Computed values

- ordered Hf0.5Ti0.5ZrO (#6): PBEsol+U (remark: doubtful: it includes the strain energy of another functional's geometry) energy of mixing from HfZrO and TiZrO in the P3m1 structure 1.194 meV/atom